phonons alone in r2SCAN, at 300 K run on YBeSi in I4_1md, tetragonal, spin-orbit: if heavy finished: electron-phonon resistivity ρe-ph at T = 300 K = 18.84 μΩ·cm, electron MFP at 300 K (r²SCAN, incl. SOC correction if any) = 8.6 nm
phonons alone in PBEsol, with the spins held in order, at 300 K run on Co2Ni6Zn in Immm finished: electron-phonon resistivity ρe-ph at T = 300 K = 3.08 μΩ·cm, phonon-limited electron mean free path at 300 K = 47.8 nm
phonons alone in PBEsol, with the spins held in order, at 300 K run on V2MnFe5 in P4/mmm (remark: relaxed again to a volume 9% smaller than its try's) finished: electron-phonon resistivity ρe-ph at T = 300 K = 24.68 μΩ·cm, phonon-limited electron mean free path at 300 K = 5.5 nm
phonons alone in r2SCAN, at 300 K run on MgTi3N4 in Pm-3m, cubic, spin-orbit: if heavy finished: electron-phonon resistivity ρe-ph at T = 300 K = 22.76 μΩ·cm, electron MFP at 300 K (r²SCAN, incl. SOC correction if any) = 5.1 nm
the Boltzmann equation for a metal (on r2SCAN's electron-phonon coupling, with PBEsol's spin-orbit correction) run on LiHf3N4 in Pm-3m, cubic, spin-orbit: if heavy finished: electron-phonon resistivity ρe-ph at T = 300 K = 17.61 μΩ·cm, lowest principal value of ρe-ph at 300 K from r2SCAN with any correction for spin-orbit interaction = 17.61 μΩ·cm, r2SCAN electrical resistivity anisotropy ratio (max/min, including any SOC correction) = 1.00, electron MFP at 300 K (r²SCAN, incl. SOC correction if any) = 10.3 nm, τ_Drude (300 K, r2SCAN, SOC-corrected where applicable) = 9.7 fs, line resistivity at 8 nm linewidth and 300 K (square cross-section, r2SCAN with any spin-orbit coupling correction) = 27.1 μΩ·cm
phonons alone in r2SCAN, at 300 K run on ScGaAl2 in P4/mmm, tetragonal, spin-orbit: if heavy finished: electron-phonon resistivity ρe-ph at T = 300 K = 7.67 μΩ·cm, electron MFP at 300 K (r²SCAN, incl. SOC correction if any) = 18.3 nm
phonons alone in r2SCAN, at 300 K run on TiBeSi in P6_3/mmc, hexagonal, spin-orbit: if heavy finished: electron-phonon resistivity ρe-ph at T = 300 K = 13.15 μΩ·cm, electron MFP at 300 K (r²SCAN, incl. SOC correction if any) = 16.5 nm
phonons alone in r2SCAN, at 300 K run on La3NiO in Pnma, orthorhombic, spin-orbit: if heavy finished: electron-phonon resistivity ρe-ph at T = 300 K = 167.70 μΩ·cm, electron mean free path at 300 K = 2.2 nm
the Boltzmann equation for a metal (on r2SCAN's electron-phonon coupling, with PBEsol's spin-orbit correction) run on LiAu7 in Fm-3m, cubic, spin-orbit: if heavy finished: electron-phonon resistivity ρe-ph at T = 300 K = 7.19 μΩ·cm, lowest principal value of ρe-ph at 300 K from r2SCAN with any correction for spin-orbit interaction = 7.19 μΩ·cm, r2SCAN electrical resistivity anisotropy ratio (max/min, including any SOC correction) = 1.00, electron MFP at 300 K (r²SCAN, incl. SOC correction if any) = 15.8 nm, τ_Drude (300 K, r2SCAN, SOC-corrected where applicable) = 13.7 fs
the Boltzmann equation for a metal (on r2SCAN's electron-phonon coupling, with PBEsol's spin-orbit correction) run on Hf4BN3 in Pm-3m, cubic, spin-orbit: if heavy finished: electron-phonon resistivity ρe-ph at T = 300 K = 22.07 μΩ·cm, lowest principal value of ρe-ph at 300 K from r2SCAN with any correction for spin-orbit interaction = 22.07 μΩ·cm, r2SCAN electrical resistivity anisotropy ratio (max/min, including any SOC correction) = 1.00, electron MFP at 300 K (r²SCAN, incl. SOC correction if any) = 6.0 nm, τ_Drude (300 K, r2SCAN, SOC-corrected where applicable) = 6.9 fs, line resistivity at 8 nm linewidth and 300 K (square cross-section, r2SCAN with any spin-orbit coupling correction) = 33.6 μΩ·cm
the Boltzmann equation for a metal (on r2SCAN's electron-phonon coupling, with PBEsol's spin-orbit correction) run on Ta3C2N in P63/mmc, spin-orbit: if heavy finished: electron-phonon resistivity ρe-ph at T = 300 K = 49.49 μΩ·cm, lowest principal value of ρe-ph at 300 K from r2SCAN with any correction for spin-orbit interaction = 40.32 μΩ·cm, r2SCAN electrical resistivity anisotropy ratio (max/min, including any SOC correction) = 1.38, electron MFP at 300 K (r²SCAN, incl. SOC correction if any) = 8.8 nm, τ_Drude (300 K, r2SCAN, SOC-corrected where applicable) = 19.0 fs, line resistivity at 8 nm linewidth and 300 K (square cross-section, r2SCAN with any spin-orbit coupling correction) = 62.6 μΩ·cm
the Boltzmann equation for a metal (on r2SCAN's electron-phonon coupling, with PBEsol's spin-orbit correction) run on Ti3W4C7 in R-3m, spin-orbit: if heavy finished: electron-phonon resistivity ρe-ph at T = 300 K = 31.68 μΩ·cm, lowest principal value of ρe-ph at 300 K from r2SCAN with any correction for spin-orbit interaction = 22.10 μΩ·cm, r2SCAN electrical resistivity anisotropy ratio (max/min, including any SOC correction) = 10.84, electron MFP at 300 K (r²SCAN, incl. SOC correction if any) = 21.7 nm, τ_Drude (300 K, r2SCAN, SOC-corrected where applicable) = 39.3 fs, line resistivity at 8 nm linewidth and 300 K (square cross-section, r2SCAN with any spin-orbit coupling correction) = 55.1 μΩ·cm